FeMn2CGa [P4/mmm] by GGA-PBEsol -> average DOS within approximately ±0.2 eV of the Fermi level 0.874 states/eV per atom, electron spin polarization in an energy window around EF -21.77 %, highest spin moment of any atom 1.419 μB
ordered Sn0.5Ge0.5Te [Pmn2_1], under biaxial strain of -1.5% in the (010) plane by rVV10 (remark: doubtful) -> average DOS within approximately ±0.2 eV of the Fermi level 0.045 states/eV per atom
Fe7Co [Cmmm], [010]–[001] shear strain: +3.6% by GGA-PBE -> average DOS within approximately ±0.2 eV of the Fermi level 0.854 states/eV per atom, electron spin polarization in an energy window around EF 16.55 %, highest spin moment of any atom 2.563 μB, energy relative to the unstrained structure 2.409 meV atom⁻¹, shear stress τ 1.923 GPa
CdSnS2 [P4mm] by LDA (VWN) (remark: doubtful) -> average DOS within approximately ±0.2 eV of the Fermi level 0.155 states/eV per atom
Si2GeC [Cm], uniaxial strain ε = -1% along [010] by GGA-PBEsol -> average DOS within approximately ±0.2 eV of the Fermi level 0.145 states/eV per atom, energy relative to the unstrained structure 0.523 meV atom⁻¹, stress along the uniaxial loading direction (positive for tension) -0.945 GPa
Hg2Sn2STe3 [Pmmm] by GGA-PBEsol -> average DOS within approximately ±0.2 eV of the Fermi level 0.376 states/eV per atom
Sn4C3Ge [P3m1] by r2SCAN meta-GGA -> average DOS within approximately ±0.2 eV of the Fermi level 0.218 states/eV per atom
iron palladium [R-3m] by GGA-PBE -> average DOS within approximately ±0.2 eV of the Fermi level 0.921 states/eV per atom, avg. Fermi velocity vF 3.673 10⁵ m/s, electron spin polarization in an energy window around EF -69.22 %, highest spin moment of any atom 2.913 μB [experiment: FePd (CuAu type, P4/mmm): ordered moment 2.9 μB (for Fe, ordered state)]
Ti2PtAu [P4/mmm] by SCAN -> average DOS within approximately ±0.2 eV of the Fermi level 1.188 states/eV per atom
AuAg3 [Cmmm], uniaxial strain ε = -1.5% along [001] by GGA-PBE -> average DOS within approximately ±0.2 eV of the Fermi level 0.261 states/eV per atom, energy relative to the unstrained structure 1.627 meV atom⁻¹, stress along the uniaxial loading direction (positive for tension) -1.863 GPa
silicon carbide [Cm] by RPBE -> average DOS within approximately ±0.2 eV of the Fermi level 0.237 states/eV per atom
NiAg3Al3 [Cm] by GGA-PBEsol -> average DOS within approximately ±0.2 eV of the Fermi level 0.237 states/eV per atom
ordered CdS0.5Se0.5 [P4/mmm], 8 GPa by PBE+D3 -> average DOS within approximately ±0.2 eV of the Fermi level 0.096 states/eV per atom
TiRu3Al6 [Amm2], 10 GPa by GGA-PBEsol -> average DOS within approximately ±0.2 eV of the Fermi level 0.401 states/eV per atom
diamond-cubic Ge [Fd-3m] by GGA-PBE -> average DOS within approximately ±0.2 eV of the Fermi level 0.025 states/eV per atom
zirconium nitride [P6_3/mmc], uniaxial strain ε = +0.5% along [0001] by rev-vdW-DF2 -> average DOS within approximately ±0.2 eV of the Fermi level 0.276 states/eV per atom, energy relative to the unstrained structure 0.504 meV atom⁻¹, stress along the uniaxial loading direction (positive for tension) 2.359 GPa
BaHg2As2 [I4/mmm], uniaxial strain ε = +1.2% along [110] by WC -> average DOS within approximately ±0.2 eV of the Fermi level 0.211 states/eV per atom, energy relative to the unstrained structure 0.536 meV atom⁻¹, stress along the uniaxial loading direction (positive for tension) 0.512 GPa
CdHgAsCl [P3m1], 1.5 GPa by GGA-PBE -> average DOS within approximately ±0.2 eV of the Fermi level 0.166 states/eV per atom
NbWMo3 [Fmm2], +2% biaxial strain in the (001) plane by r2SCAN meta-GGA -> average DOS within approximately ±0.2 eV of the Fermi level 0.479 states/eV per atom
ScCu2 [I4/mmm], at 5 GPa by RPBE -> average DOS within approximately ±0.2 eV of the Fermi level 0.393 states/eV per atom, avg. Fermi velocity vF 4.975 10⁵ m/s
Hf3Zr2C4N [Cm], -2% biaxial strain in the (100) plane by GGA-PBEsol -> average DOS within approximately ±0.2 eV of the Fermi level 0.165 states/eV per atom, mean in-plane stress (negative in compression) -12.24 GPa
Cu6InSn [P4/mmm] by GGA-PBE (remark: doubtful) -> average DOS within approximately ±0.2 eV of the Fermi level 0.325 states/eV per atom
Ga3NAs2 [P3m1] by r2SCAN+D3(BJ) -> average DOS within approximately ±0.2 eV of the Fermi level 0.092 states/eV per atom
HfNbO4 [P-4m2] by MS2 -> average DOS within approximately ±0.2 eV of the Fermi level 0.677 states/eV per atom
Ir4ZrGa3 [Im-3m] by LAK -> average DOS within approximately ±0.2 eV of the Fermi level 0.640 states/eV per atom
A15 V3Co by optB86b-vdW (remark: doubtful) -> average DOS within approximately ±0.2 eV of the Fermi level 0.800 states/eV per atom
Fe4CoPt2Ni [Cm], under biaxial strain of -1.5% in the (001) plane by GGA-PBEsol -> average DOS within approximately ±0.2 eV of the Fermi level 0.851 states/eV per atom, electron spin polarization in an energy window around EF -34.36 %, highest spin moment of any atom 2.744 μB, energy relative to the unstrained structure 4.744 meV atom⁻¹, mean in-plane stress (negative in compression) -4.410 GPa
ordered Hf0.25Zr0.75N [R-3m] by r2SCAN meta-GGA -> average DOS within approximately ±0.2 eV of the Fermi level 0.288 states/eV per atom
Pt2Ni2Ga3Al3 [Pm], under biaxial strain of +3% in the (001) plane by GGA-PBE -> average DOS within approximately ±0.2 eV of the Fermi level 0.237 states/eV per atom, energy relative to the unstrained structure 19.84 meV atom⁻¹, mean in-plane stress (negative in compression) 6.631 GPa
molybdenum mononitride [P6_3/mmc], under biaxial strain of +2% in the (0001) plane by r2SCAN meta-GGA -> average DOS within approximately ±0.2 eV of the Fermi level 0.386 states/eV per atom, energy relative to the unstrained structure 17.00 meV atom⁻¹, mean in-plane stress (negative in compression) 13.07 GPa
TiVCo2 [Pmm2] by GGA-PBE -> average DOS within approximately ±0.2 eV of the Fermi level 1.257 states/eV per atom, avg. Fermi velocity vF 2.361 10⁵ m/s
HfSnSe4 [Cmmm] by GGA-PBE -> average DOS within approximately ±0.2 eV of the Fermi level 0.210 states/eV per atom